Simulation summary

When the CoS₂Cl₂ (001) surface (C2/m, #12) (20.9 Å thin film) is calculated with r2SCAN+rVV10 (remark: doubtful: a missing or small moment may come from starting with too little spin, or none), the surface energy γ is 0.56 J m⁻².

We ran LDA on a neutral C vacancy (site 1 of 5) in Nb₂Si₃C₅ (P3m1, #156) (vs. pure elements, 40 atoms/cell) (remark: doubtful: it includes the strain energy of another functional's geometry) and found that its E_form is 1.84 eV.